First-principles data

[DD-RSH-CAM] α-beryllia, Ni in an interstitial position (remark: a lower state may be missing; a further charge may be stable; the carriers may be the host's own; a charge may not be stable; this method missed its lab check): most positive stable charge state = 3 e
[r²SCAN on HSE06 geometries] diamond cubic elemental silicon, H-Fe pair (H_i–Fe_i), charge q = +1, electron spin 1, symmetry ≈ Cs: combined contribution of all iron atoms to the net spin magnetisation = 2.10 electrons, combined contribution of all hydrogen atoms to the net spin magnetisation = -0.05 electrons, combined contribution of all silicon atoms to the net spin magnetisation = -0.05 electrons
[r²SCAN-D4//ωB97X-D3(BJ)] electron-induced dipolar dissociation (DD) of an isolated HfH molecule into Hf⁺ and H⁻ (remark: not checked against measurements; includes a large, rough spin-orbit shift; an atom's spin-orbit lowering may be too small): thermochemical reaction threshold ΔE(0 K) = 8.67 eV
[HSE06 on r²SCAN geometries] InGaZnO4 in the amorphous phase, O atom (bonded to 1 In and 3 Ga; 3.15 Å from the defect) at an O vacancy holding one H (charge +1; as H on metal; the missing O was bonded to 2 In, 1 Ga and 1 Zn; nearest metals In at 2.0 Å, Zn at 2.1 Å, Ga at 2.2 Å, In at 2.8 Å and Zn at 3.2 Å) (remark: such values missed their lab check; a learned potential made the glass): C_Q(¹⁷O) = -2.88 MHz
[HSE06 ΔSCF] SiO2 on 4H-SiC(0001) and (000-1), O atom (bonded to 2 Si at 1.63 to 1.64 Å with an angle of 148°; 5.5 Å into the amorphous SiO2 from the interface at the Si face (0001) of 4H-SiC) in a stack (remark: atoms' shifts narrowly missed their lab check; one small model of the interface): O 1s binding energy shift relative to the average inside the amorphous SiO2 = 0.11 eV
[PBEsol ΔSCF on HSE06 geometries] Si4O5N2 film on the Si(001) substrate, Si atom (bonded to 2 O at 1.64 to 1.66 Å and 2 Si at 2.42 to 2.45 Å; 0.7 Å from the defect's centre; at the interface) at a Si vacancy (charge -2; 0.6 Å into the Si from the interface) in a stack (remark: atoms' shifts narrowly missed their lab check; one small model of the interface; atoms move off their sites; the frozen core made Si's shifts 12% too large in test molecules): binding-energy shift of the Si 2p photoemission line from its mean position in the defect-free Si interior = 0.79 eV, initial-state part of ΔEB(Si 2p) w.r.t. the mean EB of interior sites in the Si with the defect absent = 0.03 eV, Si 2p XPS shift, screening part (ref. average peak position inside defect-free silicon) = 0.76 eV
[optB88-vdW//rev-vdW-DF2] the reaction Ni(tmeda)Cl* → NiCl* + tmeda* on Ni/Si-terminated NiSi(111), tmeda: tetramethylethylenediamine (remark: the same calculation in rev-vdW-DF2 missed its lab check): Ea from the adsorbed reactant = 0.47 eV
[PBE0-D3(BJ)] the gas-phase reaction Ti(OiPr)4 + NH3 → Ti(NH2)(OiPr)3 + iPrOH (remark: not checked against measurements): ΔH_rxn at 298 K = 74.3 kJ mol⁻¹, ΔS(298 K, 1 bar) for the reaction = 55 J/(mol K)
[r²SCAN+rVV10] Cu2O(100) with 5.6 bridging OH per nm² (a model of copper's native oxide), carrying the product of RuCp2 → C10H9Ru* + H* (by C-H scission, and then H2O leaves to the gas, taking the surface's OH with it), H2 adsorbed, surface cell area 1.43 nm² (remark: not checked against measurements; the precursor's own reaction is doubtful): molecular adsorption energy, E(surface + molecule) − E(surface) − E(molecule) = -0.07 eV
[scalar-relativistic ωB97M-V] isolated system of one neutral carbon atom and one neutral sodium atom, state: lowest found, energy reference: free atoms (remark: not checked against measurements): E_int at R = 0.7 Å = 66.22 eV, E_int at R = 0.8 Å = 41.38 eV, E_int at R = 0.9 Å = 27.10 eV, E_int at R = 1 Å = 18.55 eV, E_int at R = 1.1 Å = 13.02 eV, E_int at R = 1.2 Å = 9.161 eV
[PBE0-D3(BJ)] the gas-phase reaction Ru(dmbd)(CO)3 → Ru(CO)3 + dmbd, dmbd: 2,3-dimethylbutadiene (remark: not checked against measurements): ΔrH(298 K) = 277.6 kJ mol⁻¹, reaction entropy change, ΔSr, at 298 K and 1 bar = 202 J/(mol K)
[binary-encounter-Bethe (BEB) theory on Hartree-Fock orbitals with an ωB97M-V threshold] gaseous Si(OH)4, name: tetrahydroxysilane (remark: not checked against measurements; its ionization threshold is unsure): electron-impact ionisation rate coefficient for Maxwellian electrons at kT = 2 eV = 6.6e-17 m³/s, electron-impact ionisation rate coefficient for Maxwellian electrons at kT = 3 eV = 7.8e-16 m³/s, electron-impact ionisation rate coefficient for Maxwellian electrons at kT = 5 eV = 7e-15 m³/s, electron-impact ionisation rate coefficient for Maxwellian electrons at kT = 10 eV = 4.7e-14 m³/s
[harmonic transition-state theory on rev-vdW-DF2] Langmuir–Hinshelwood step BH3* + Cl* → BH2* + HCl* on the (111) surface of Rh precovered with 4.0 Cl per nm², supercell area of 1.01 nm² (remark: this method missed its lab check on clean surfaces' barriers; only an estimate, as no saddle converged): log10 of the forward rate constant in s⁻¹ at 200 °C, per site at unit coverages = 2.9, log10 of the forward rate constant in s⁻¹ at 300 °C, per site at unit coverages = 4.8, log10 of the forward rate constant in s⁻¹ at 400 °C, per site at unit coverages = 6.1
[HSE06 on r²SCAN+rVV10 geometries] wurtzite GaN with B on 8.33% of the cation sites, (0001) film at +3% biaxial strain, one quasi-random Ga44B4N48 cell, lowest unconstrained path found for polarization reversal in 48 formula units (remark: not checked against measurements): activation barrier for ferroelectric switching = 92.6 meV per formula unit
[LAK on r²SCAN geometries] a-In–Ga–Zn–O with cation ratio In:Ga:Zn = 2:2:1, O atom (bonded to 1 In, 1 Ga and 1 Zn; 2.29 Å from the defect) at interstitial H (charge +1; as a hydroxyl; nearest metals In at 2.6 Å, In at 2.8 Å, In at 2.9 Å, In at 3.0 Å and Ga at 3.1 Å) (remark: such values missed their lab check; a learned potential made the glass): C_Q(¹⁷O) = 4.91 MHz
[DFT-PBEsol] SnNb3S6 (P63/mcm), r2SCAN structure: average Fermi velocity = 3.72 ×10⁵ m/s